ordered Si$_{1.5}$Ge$_{0.5}$C (Pmm2), $\mathrm{Si_{Ge}}^{×}$ center, 24-atom cell, from the pure elements | revPBE (remark: doubtful: it includes the strain energy of another functional's geometry) | formation energy: -0.34 eV
ordered SnS$_{1.75}$Se$_{0.25}$ (R3m), $\mathrm{F_{i}}^{×}$ center, 24-atom cell, from the pure elements | GGA-PBE | formation energy: -1.23 eV
MoN (P63/mmc), neutral Mo vacancy (site 2 of 2), 32-atom cell, Mo-rich | r²SCAN (remark: doubtful: it includes the strain energy of another functional's geometry) | formation energy: -0.26 eV
ordered NbS$_{0.5}$Se$_{1.5}$ (P$\bar{6}$m2), $\mathrm{H_{i}}^{×}$ center, 36-atom cell, from the pure elements | PBE+D3(BJ) | formation energy: -0.74 eV
auricupride (AuCu$_{3}$), $\mathrm{V_{Cu}}^{×}$ center, 32-atom cell, Au-rich | SCAN (remark: doubtful: it includes the strain energy of another functional's geometry) | formation energy: 0.91 eV
copper aluminum gallium selenide (Cu$_{2}$AlGaSe$_{4}$) (I$\bar{4}$), $\mathrm{Cu_{Al}}^{×}$ center, 40-atom cell, from the pure elements | r²SCAN | formation energy: 2.17 eV
B1 AgCl, $\mathrm{V_{Ag}}^{×}$ center, 32-atom cell, Ag-rich | PBEsol+D3(BJ) | formation energy: 0.20 eV
Ca-Mg-Mn compound CaMg$_{14}$Mn (Amm2), $\mathrm{C_{i}}^{×}$ center, 32-atom cell, from the pure elements | LDA (remark: doubtful: it includes the strain energy of another functional's geometry) | formation energy: 0.33 eV
wurtzite GaN (P63mc), neutral N vacancy, 36-atom cell, Ga-rich | GGA-PBE | formation energy: 2.65 eV
copper indium gallium oxide (Cu$_{2}$InGaO$_{4}$) (P$\bar{6}$m2), $\mathrm{O_{i}}^{×}$ center, 48-atom cell, from the pure elements | MACE-MPA-0 (machine-learned potential) | formation energy: -0.14 eV
ordered Ge$_{0.8}$Si$_{0.2}$ (C2/m), $\mathrm{Si_{i}}^{×}$ center, 30-atom cell, Si-rich | GGA-PBEsol (remark: doubtful: it includes the strain energy of another functional's geometry) | formation energy: 2.78 eV
ZnAl$_{6}$SiN$_{8}$ (Pm), $\mathrm{V_{Al}}^{×}$ center (site 1 of 4), 32-atom cell, from the pure elements | AM05 (remark: doubtful: it includes the strain energy of another functional's geometry) | formation energy: 9.22 eV